Computed values

| crystal | system | functional | remark | result |
|---|---|---|---|---|
| wurtzite ZnO co-doped with Li (25% of cation sites) and Ga (25% of cation sites) | σ = 0, Zn24Li12Ga12O48 SQS (one configuration), homogeneous P reversal, wurtzite → h-BN-like → inverted wurtzite | HSE06 on r2SCAN+rVV10 geometries | - | calculated band gap (at the transition state) 2.06 eV |
| wurtzite AlN co-doped with Sr (4.17% of cation sites) and Zr (4.17% of cation sites) | stress-free, Al44Sr2Zr2N48 SQS supercell, one configuration | HSE06 on r2SCAN+rVV10 geometries | this method missed its lab check | calculated band gap (counting any defect levels) 4.47 eV |
| SnS-type monolayer Sn2STe with Sn and S in the upper half and Sn and Te in the lower half | relaxed from a polar start | HSE06 on r2SCAN+rVV10 geometries | not checked against measurements | calculated band gap 1.23 eV |
| Be-doped zinc-blende Zn0.67Mg0.33O (4.17% of cations replaced) | stress-free, Zn30Mg16Be2O48 SQS supercell, one configuration | HSE06 on r2SCAN+rVV10 geometries | this method missed its lab check | calculated band gap (counting any defect levels) 3.33 eV |
| ZrO2 in the monoclinic P21/c structure, Sr content 3.12% of cation sites, oxygen-vacancy content 1.56% compensating and 3.12% uncompensated, per oxygen site | stress-free, Zr31SrO61 SQS supercell, one configuration | HSE | not checked against measurements | calculated band gap (counting any defect levels) 1.58 eV |
| bilayer of GaSe-type Ga2SSe (S-Ga-Ga-Se from the bottom) on GaS in AbbA CbbC stacking | stacking order: bottom → top, anions: uppercase, in-plane lattices: strained to match | HSE06 on r2SCAN+rVV10 geometries | not checked against measurements | calculated band gap 2.78 eV |
| wurtzite AlN with Zn on 16.7% of the cation sites and Ti on 16.7% of the cation sites | (0001) film at -3% biaxial strain, one quasi-random Al32Zn8Ti8N48 cell, uniform polarization reversal through the layered hexagonal structure | HSE06 on r2SCAN+rVV10 geometries | - | calculated band gap (at the transition state) 1.94 eV |
| antipolar orthorhombic Pbca ZrO2 with cation fractions of 9.38% scandium and 9.38% vanadium | stress-free, Zr26Sc3V3O64 SQS supercell, one configuration | HSE06 on r2SCAN+rVV10 geometries | not checked against measurements | calculated band gap (counting any defect levels) 3.18 eV |
| 1L AgAlP2S6 (CuInP2S6 prototype) | dipole-up state, relaxation started from a polar geometry | HSE06 on r2SCAN+rVV10 geometries | not checked against measurements; it has no polar well | calculated band gap 3.17 eV |
| NbOI2-structured NbOI2 in the monolayer limit | -1% in-plane biaxial strain, relaxed starting from a polar phase | r²SCAN | not checked against measurements | calculated band gap 1.11 eV |
| monoclinic (P21/c) Hf0.5Zr0.5O2 with Al on 6.25% of cation sites and Cl on 3.12% of anion sites | stress-free, Hf15Zr15Al2O62Cl2 SQS supercell, one configuration | HSE | not checked against measurements | calculated band gap (counting any defect levels) 5.44 eV |
| PtSSe-on-GaS heterobilayer in the AbbA BcA stacking, PtSSe planes Se-Pt-S bottom to top | stacking order: bottom → top, anions: uppercase, in-plane lattices: strained to match | HSE06 on r2SCAN+rVV10 geometries | not checked against measurements | calculated band gap 2.29 eV |